Computed values

ωB97M-V//ωB97X-D3(BJ) run on gaseous ScCp2(SiH3), name: bis(cyclopentadienyl)(silyl)scandium (remark: not checked against measurements) finished: first vertical ionization energy = 7.70 eV, adiabatic IP (cation undergoes rearrangement) = 7.05 eV, EA_v = 0.46 eV, EA_adiab = 0.77 eV, negative-ion vertical detachment energy = 0.77 eV
B2GP-PLYP-D3(BJ)//ωB97X-D3(BJ) run on gaseous CrCp(CO)(NO), name: carbonyl(cyclopentadienyl)(nitrosyl)chromium (remark: not checked against measurements) finished: first vertical ionization energy = 7.13 eV, EA_v = 0.44 eV, EA_adiab = 0.79 eV, negative-ion vertical detachment energy = 0.94 eV